Calculated properties

HoGa2 (Imma), (103) surface by r²SCAN → WF 3.97 eV
SrV2F12 (C2/c) by r²SCAN+U+rVV10 → calculated electronic band gap 3.39 eV
AgMgPO₄·H₂O (Pc) by derived from HSE06, and from the study of self-trapping (r²SCAN, with the carrier's self-interaction removed), with any spin-orbit correction → calculated band gap (including any spin-orbit correction) minus the self-trapped hole level depth 1.58 eV
Ni₂UP₂ (I4/mmm), compare: structure by RPBE → volume calculated with the RPBE functional 14.50 Å³/atom, RPBE formation energy -0.760 eV atom⁻¹, RPBE max. site moment 1.68 Bohr magnetons
Li2FeCr3O8 (C2/m), (001) surface by RPBE → ΔE_ads of undissociated CO₂ at the RPBE level -0.24 eV
GaAl5O9 (P-3), (0001) surface by the study of adsorption in HSE06+D4 (starting from r²SCAN's structures) → E_ads(F) from HSE06+D4 1.31 eV
SnMn₆O₈ (Fm-3m) by HSE06 → calculated electronic band gap 2.92 eV
Cu₂SiS₃ (Cmc2₁), (010) slab by r²SCAN → surface energy 0.19 J m⁻²